According to r2SCAN+rVV10, the 121Sb Mössbauer effect in BeRa₂Sb₂ [Ibam] has an isomer shift (IS) at the Sb site relative to InSb of 1.17 mm/s, a signed quadrupole coupling constant (QCC) of Sb of 4.55 mm/s, a principal EFG component Vzz at the Sb site of -10.4 ×10²¹ V/m² and a η of the EFG at Sb of 0.20.
At the r2SCAN level, the 121Sb Mössbauer effect in Al₂La₅Sb [I4/mcm] shows an isomer shift (IS) at the Sb site relative to InSb of 1.44 mm/s, a signed quadrupole coupling constant (QCC) of Sb of 0.60 mm/s, a principal EFG component Vzz at the Sb site of -1.36 ×10²¹ V/m² and a η of the EFG at Sb of 0.00.
According to r2SCAN, the 121Sb Mössbauer effect in La₂LuO₇Sb [Imma] has an isomer shift (IS) at the Sb site relative to InSb of 7.93 mm/s, a signed quadrupole coupling constant (QCC) of Sb of -4.96 mm/s, a principal EFG component Vzz at the Sb site of 11.3 ×10²¹ V/m² and a η of the EFG at Sb of 0.30.
At the r2SCAN+rVV10 level, the 121Sb Mössbauer effect in AuCaSbSr [F4̄3m] shows an isomer shift (IS) at the Sb site relative to InSb of 0.80 mm/s and a signed quadrupole coupling constant (QCC) of Sb of 0.00 mm/s.
According to r2SCAN+rVV10, the 121Sb Mössbauer effect in Cl₈Fe₂Sb [C2/m] has an isomer shift (IS) at the Sb site relative to InSb of -9.81 mm/s, a signed quadrupole coupling constant (QCC) of Sb of 2.69 mm/s, a principal EFG component Vzz at the Sb site of -6.15 ×10²¹ V/m² and a η of the EFG at Sb of 0.13.
At the r2SCAN+rVV10 level, the 121Sb Mössbauer effect in SbSe₄Ti [C2/m] shows an isomer shift (IS) at the Sb site relative to InSb of -2.70 mm/s, a signed quadrupole coupling constant (QCC) of Sb of -1.76 mm/s, a principal EFG component Vzz at the Sb site of 4.02 ×10²¹ V/m² and a η of the EFG at Sb of 0.39.
According to r2SCAN, the 121Sb Mössbauer effect in InSb₂Ti₅ [I4/mcm] has an isomer shift (IS) at the Sb site relative to InSb of 2.28 mm/s, a signed quadrupole coupling constant (QCC) of Sb of -5.71 mm/s, a principal EFG component Vzz at the Sb site of 13.0 ×10²¹ V/m² and a η of the EFG at Sb of 0.55.
According to r2SCAN, the 121Sb Mössbauer effect in Mg₂MnPd₄Sb [R3̄m] has an isomer shift (IS) at the Sb site relative to InSb of 1.86 mm/s, a signed quadrupole coupling constant (QCC) of Sb of -0.68 mm/s, a principal EFG component Vzz at the Sb site of 1.56 ×10²¹ V/m² and a η of the EFG at Sb of 0.00.